Computed values

Formula	Space group	Case	Method	Surface energy per unit area [J/m^2]
marcasite-type RuAs2	Pnnm	(010) surface	r²SCAN	1.4